Calculated properties

## B on Si's site near the interface of SiO2 on Si(001) (model 2), d_int = 2.8 Å (in Si, from interface #1)
r2SCAN meta-GGA results
remark: one site in one model; shallow levels aren't counted; includes a wider rearrangement of the stack
most stable charge state over the full Si bandgap: -1 e

## regular Hf atom (as a self-trapping site) near the interface of HfO2/nitrided SiO2 on Si(001), 3.3 Å deep in a-HfO2, measured from interface 3, the 2nd SiO2/HfO2 interface, 5-fold O-coordinated site
r2SCAN meta-GGA results
remark: one site in one model; shallow levels aren't counted
most stable charge state over the full Si bandgap: 0.00 e